Task: estimate the RPBE-D3(0) on r2SCAN+rVV10 geometries result for one Ar atom on free-standing monolayer h-BN with a 13-atom hole (the three rings about one B) whose 9 rim atoms each carry one H (remark: r2SCAN+rVV10 missed its lab check on the few such cases measured).
Answer: physical adsorption energy (negative = energetically favorable) -0.135 eV

Task: estimate the rev-vdW-DF2 result for an adsorbed B atom on the Mo(111) surface (B areal density 1.9 nm⁻², minimum-energy site) (remark: this method missed its lab check on pure metals).
Answer: boron adsorption energy ΔE_ads referenced to BH3(g) − 3/2 H2(g) (negative values are exothermic) -1.14 eV

Task: estimate the r2SCAN+rVV10 on rescaled rev-vdW-DF2 geometries result for atomic F on the Si-terminated C49-TiSi2(021) surface (axes a < c < b, 1.2 F atoms/nm², most stable site) (remark: the same calculation in rev-vdW-DF2 missed its lab check on pure metals; the real surface would probably be partly covered by its own adatoms).
Answer: chemisorption energy of F relative to HF(g) − ½ H2(g), negative if exothermic -1.41 eV

Q: What does rev-vdW-DF2 on r2SCAN+rVV10 geometries give for one HCl molecule on free-standing monolayer h-BN with a triangular 16-atom hole (ten B and six N) whose 12 rim atoms are replaced by O (relaxed defect not equivalent on both faces, the upper face chosen by convention) (remark: r2SCAN+rVV10 missed its lab check on the few such cases measured)?
A: The upper-side physisorption energy E_ads, negative for binding is -0.300 eV.

Q: What does r2SCAN+rVV10 on rescaled rev-vdW-DF2 geometries give for atomic S on the Mo/Si-terminated tetragonal MoSi2(110) surface (1.9 S atoms/nm², most stable site) (remark: the same calculation in rev-vdW-DF2 missed its lab check on pure metals)?
A: The adsorption energy of S relative to H2S(g) − H2(g) (negative = exothermic) is -2.14 eV.